First-principles data

crystal & symmetry & theory & result \\
\hline
InCrSbO6 & P4_2nm, tetragonal & r2SCAN+U shifted to the HSE06 gap & refractive index at 589 nm (E ⊥ c) 2.57; refractive index n in the crystallographic c direction at λ = 589 nm 2.51 \\
CaTi2Ir2 & I4/mmm, tetragonal & DFT (r2SCAN) & absorptive part of the interband relative permittivity at 0.5 eV 44; absorptive part of the interband relative permittivity at 0.75 eV 30; absorptive part of the interband relative permittivity at 1 eV 17; absorptive part of the interband relative permittivity at 1.25 eV 16; absorptive part of the interband relative permittivity at 1.5 eV 16; absorptive part of the interband relative permittivity at 2 eV 13 \\
MgSnP & C2/m & r2SCAN+rVV10 & absorptive part of the interband relative permittivity at 0.5 eV 2.7; absorptive part of the interband relative permittivity at 0.75 eV 3.8; absorptive part of the interband relative permittivity at 1 eV 3.2; absorptive part of the interband relative permittivity at 1.25 eV 6.1; absorptive part of the interband relative permittivity at 1.5 eV 6.5; absorptive part of the interband relative permittivity at 2 eV 5.6 \\
Li5ScPd6 & Cmmm & DFT (r2SCAN) & atomic volume 13.8 Å3/atom \\
Nb2Ni2Sn & Cmmm, orthorhombic & DFT (r2SCAN) & electron occupation of the 5p subshell per tin atom 2.9; Sn 5p-band center vs. E_F (occupied states) -3.86 eV \\
EuCuOSe & P4/nmm, tetragonal & DFT (r2SCAN) & reflectance trough wavelength 530 nm; reflectivity at the dip 15 % \\
ScMg5Rh6 & Cmmm, orthorhombic & DFT (r2SCAN) & elastic stiffness C11 223 GPa; elastic stiffness C12 76.8 GPa; elastic stiffness C13 94.5 GPa; elastic stiffness C22 224 GPa; elastic stiffness C23 93.3 GPa; elastic stiffness C33 206 GPa \\
RuW2Se4 & P-1, triclinic & DFT (r2SCAN) & CBM effective mass 1.10 m₀ \\
Fr2AgGaF6 & Fm-3m & DFT (r2SCAN) & E_f -2.65 eV/atom \\
C16H16CaO5S & Cmc2_1, orthorhombic & r2SCAN+rVV10 & ratio of bulk to shear moduli (K/G) 2.58; longitudinal wave velocity 3.58 km s⁻¹; transverse speed of sound 1.81 km s⁻¹; mean sound velocity v_m 2.03 km s⁻¹; Debye temperature θ_D 279 K; theoretical minimum κ_L 0.85 W/(m·K) \\
TaPd2Cu2 & C2/m & DFT (r2SCAN) & shortest Cu–Cu distance 2.60 angstrom; shortest Ta–Pd bond length 2.65 angstrom \\
ScMgZrPd & P4mm, tetragonal & DFT (r2SCAN) & electron occupation of the 3d subshell per scandium atom 1.8; Sc 3d-band center vs. E_F (occupied states) -1.41 eV; electron occupation of the 4d subshell per zirconium atom 3.3; Zr 4d-band center vs. E_F (occupied states) -0.95 eV; electron occupation of the 4d subshell per palladium atom 9.5; Pd 4d-band center vs. E_F (occupied states) -3.44 eV \\